First-principles data

r2SCAN+SOC gives In_Au (next to 10 Au and 2 Sn) in SnAu5 in R32, #155 (1 in 20) (remark: doubtful) an electronic density of states near the Fermi level (within about 0.4 eV) of 0.245 states/eV per atom.

HSE predicts that the (010) Al3In2P3As2 surface in Imm2, #44 (8.1 Å film) has a surface formation energy of 0.77 J/m2.

r²SCAN predicts that the (11-20) WPtSrO6 surface in P312, #149 (7.9 Å film) (remark: doubtful: a missing or small moment may come from starting with too little spin, or none) has an ionization potential of 5.95 eV.

r2SCAN+rVV10 predicts that Fe_Al in AlCa3O in Pm-3m, #221 (25% Fe) has an electronic density of states near the Fermi level (within about 0.4 eV) of 0.469 states/eV per atom, a spin polarization P close to the Fermi level of 2.48 %, a total spin magnetic moment of the cell of 5.706 Bohr magnetons and a maximum site-projected spin moment of 3.596 Bohr magnetons.

TM gives CuSnO2 in P4mm an electronic density of states near the Fermi level (within about 0.4 eV) of 0.455 states/eV per atom.

PET-OMat-S (machine-learned potential) gives Fe_Cr in ZnPd9Cr2 in P4/mmm, #123 (1 in 8) (remark: not the ground state) a substitution energy of 0.00 eV.

r²SCAN predicts that In_Fe (next to 3 Fe and 5 Si) in Fe11Si5 in Pm-3m, #221 (9.09% In) has an electronic density of states near the Fermi level (within about 0.4 eV) of 0.561 states/eV per atom, a spin polarization P close to the Fermi level of -36.21 %, a total spin magnetic moment of the cell of 21.56 Bohr magnetons and a maximum site-projected spin moment of 2.807 Bohr magnetons.

GGA-PBEsol gives the (0001) Ir3V surface in P6_3/mmc, #194 (4.3 Å film) a work function φ of 5.11 eV.

MACE-MPA-0 (machine-learned potential) predicts that Mg_Co⁰ in Ni2CoMgC in P4/mmm, #123 (30-atom cell, from the pure elements) has a formation energy E_f of 0.75 eV.

GGA-PBEsol gives Cu_Ga⁰ (3-fold site) in Ga3Cu2Zr2 in P2_1/m, #11 (28-atom cell, from the pure elements) a formation energy E_f of 1.24 eV.

r²SCAN gives AgSc5Se8 in F-43m, #216 an E_form of -1.74 eV atom⁻¹.

r²SCAN predicts that MgSnCoF6 in P312 has a volume of 13.8 Å3/atom.

GGA-PBEsol predicts that Mg4ZrTi3O12 in P-1 has a mean clamped-ion dielectric constant of 5.752 and a static refractive index n(0) averaged over directions of 2.398.

GGA-PBEsol predicts that Si_i⁰ in La8SiBi5 in I-4, #82 (28-atom cell) has an electronic density of states near the Fermi level (within about 0.4 eV) of 0.775 states/eV per atom.

SevenNet-0 (machine-learned potential) predicts that a neutral Zr vacancy (site 2 of 2) in HfZr4C5 in C2/m (30-atom cell, from the pure elements) has a formation energy E_f of 8.16 eV.

HSE12s predicts that the (001) VGe2O6 surface in C2/c, #15 (7.8 Å film) (remark: doubtful: the run may have ended in a false, metastable or unconverged electronic or spin state) has a calculated band gap Eg of 0.00 eV.

r²SCAN predicts that Ti2Hf2Se5Te3 in Pm, #6 has a calculated band gap Eg of 0.00 eV.

r²SCAN predicts that Ca_i⁰ in Ag9Ca2Sr in C2/m, #12 (36-atom cell, from the pure elements) has a formation energy E_f of 1.91 eV.

DFT-LDA predicts that O_i⁰ in Hf2Se3Te in C2/m, #12 (24-atom cell, from the pure elements) (remark: doubtful: it includes the strain energy of another functional's geometry) has a formation energy E_f of -2.49 eV.

PBEsol+U+SOC predicts that NiC4N2H8O4 in C2/m has a maximum site-projected spin moment of 1.778 Bohr magnetons and a maximum absolute m_orb over all atomic sites of 0.166 Bohr magnetons.

GGA-PBEsol predicts that Ni5PdFe4 in Pmmm, #47 has a K0 of 212 GPa.

HSE predicts that a two-dimensional structure of Ni2MnS6 in C2/m, #12 (2 layers) has a maximum site-projected spin moment of 3.321 Bohr magnetons.

r²SCAN gives V_Fe⁰ in FeMn4Ge3 in P-31m, #162 (32-atom cell) an electronic density of states near the Fermi level (within about 0.4 eV) of 0.423 states/eV per atom, a spin polarization P close to the Fermi level of -18.77 %, a total spin magnetic moment of the cell of 58.81 Bohr magnetons and a maximum site-projected spin moment of 3.561 Bohr magnetons.

r²SCAN predicts that the (10-10) Co3Fe2Ge surface in P-3m1, #164 (10.3 Å film) has a work function φ of 4.37 eV.

rVV10 predicts that Ru_S in GaS (gallium(II) sulfide) in R-3m, #166 (1 in 14) (remark: doubtful: the cell isn't fully relaxed) has a total spin magnetic moment of the cell of 2 Bohr magnetons and a maximum site-projected spin moment of 1.411 Bohr magnetons.

PBEsol+SOC gives a (0001) film of Fe2Co2Ge (about 12 Å thick (on the ordered crystal's own axes)) a work function φ of 4.21 eV.

HSE gives Ca_i⁰ in Ca2H3Br in P-3m1, #164 (54-atom cell) a calculated largest Eg near the Fermi energy of 2.050 eV, a calculated occupied-unoccupied gap of 0.844 eV, a total spin magnetic moment of the cell of 2 Bohr magnetons and a maximum site-projected spin moment of 0.214 Bohr magnetons.

r²SCAN predicts that Ga_Al in AlCu2CaS4 in I-42m, #121 (1 in 4) has a lattice constant a of 6.316 angstrom, a c-axis lattice parameter of 7.538 angstrom, a mean dopant-site bond length (CN = 4) of 2.266 angstrom and a ΔV/V (per-atom volumes) of 0.026 %.

r²SCAN gives Ge substituting for Si (site 1 of 3) in Sr2Pt3GaSi4 in C222 (1 in 12) an electronic density of states near the Fermi level (within about 0.4 eV) of 0.350 states/eV per atom.

optPBE-vdW predicts that PtBaTeO6 in P312, #149 (remark: doubtful: it includes the strain energy of another functional's geometry) has an E_form of -1.56 eV atom⁻¹.

DFT-LDA predicts that V_Zn⁰ (4-fold site) in GaZn3Ba in I4mm, #107 (25-atom cell, from the pure elements) (remark: doubtful: it includes the strain energy of another functional's geometry) has a formation energy E_f of 0.65 eV.

rev-vdW-DF2 predicts that a neutral Hf vacancy in HfTiN2 in P63/mmc (32-atom cell, from the pure elements) (remark: doubtful: it includes the strain energy of another functional's geometry) has a formation energy E_f of 4.32 eV.